Simulation summary

scheelite-type BaWO₄, ion: H, by: interstitial, directions: 1; a learned potential (on structures that it relaxed and DFT didn't); lowest barrier to long-range interstitial H migration from a machine-learned interatomic potential 0.27 eV